rev-vdW-DF2//r2SCAN+rVV10 run on β-Ga2O3 (010), clean surface, ligand transfer O* + BF3 → O-BF2* + F*, which hands F to a top Ga atom (originally bonded to 3 O), lateral cell area of 1.37 nm² (remark: not checked against measurements; the surface is metastable, as it has a lower form) finished: forward activation barrier starting from the adsorbed reactant = 0.18 eV, TS energy relative to separated reactants = -1.88 eV, transition-state energy relative to the final state, E_TS − E_FS = 0.57 eV
RPBE//r2SCAN+rVV10 run on (111) surface of germanium with one H atop every top-layer Ge atom, etch step (*Ge)GeCl3 + Cl(g) → *Ge• + GeCl4(g) (Cl• breaking the last Ge-Ge back bond; once the site has reacted with 2 HCl), lateral cell area of 1.25 nm² (remark: r2SCAN+rVV10 missed its lab check on barriers; a barrierless path may exist; semilocal DFT tends to lower or remove radicals' barriers) finished: forward activation barrier starting from the adsorbed reactant = 0.26 eV